First-principles data

compound	symmetry	theory	mean atomic volume [Å³ per atom]
Hg3ZnSe3Te	Pm	optPBE-vdW	30.9
Mn2PtNi9	P-3m1	GGA-PBEsol	11.1